## amorphous Ga-Zn mixed oxide with a molar Ga-to-Zn ratio of 1:5, O atom (bonded to 4 Zn; 3.51 Å from the defect) at an O vacancy (charge +2; the missing O was bonded to 4 Zn; nearest metals Zn at 2.1 Å, Zn at 2.4 Å, Zn at 2.5 Å, Zn at 2.5 Å and Zn at 3.0 Å)
LAK on r2SCAN geometries results
remark: such values missed their lab check; a learned potential made the glass
¹⁷O quadrupolar coupling constant C_Q: -1.19 MHz